First-principles data

At the DFT-PBEsol level, cubic V₃Ge (vanadium germanide) (#221) shows a heat of formation of -0.2 eV atom⁻¹. In experiments on V3Ge (cubic, Pm-3n), the formation enthalpy is -141.2 kJ/mol (298 K).